Computed values

Within MS2, IrPtSi2 [Pmn21] (remark: doubtful: it includes the strain energy of another functional's geometry) is found to have a ΔH_f of -0.58 eV atom⁻¹.